Computed values

PBEsol+DMFT predicts that a (11-20) film of ruthenium monoboride (about 7 Å thick) has a long-time d-shell moment in the paramagnet (maximum over sites) of 0.161 μ_B, a largest instantaneous d-shell magnetic moment of 1.510 μ_B and a mass enhancement m*/m of 1.196.
PBEsol+DMFT gives a magnesium-on-sodium substitution (Mg_{Na}) (site 1 of 2) in Na₂InRhO₄ [P2/m, monoclinic] (1 in 8) a long-time d-shell moment in the paramagnet (maximum over sites) of 0.899 μ_B and a largest instantaneous d-shell magnetic moment of 1.187 μ_B.
PBEsol+DMFT predicts that an IrNiO₄(001) slab [P2/c, monoclinic] (5.0 Å film) has a long-time d-shell moment in the paramagnet (maximum over sites) of 1.207 μ_B, a largest instantaneous d-shell magnetic moment of 1.637 μ_B and a mass enhancement m*/m of 5.331.
PBEsol+DMFT gives a Mn₂Ga₂Si(0001) slab [P3̄m1, trigonal] (5.0 Å film) a long-time d-shell moment in the paramagnet (maximum over sites) of 2.890 μ_B and a largest instantaneous d-shell magnetic moment of 3.188 μ_B.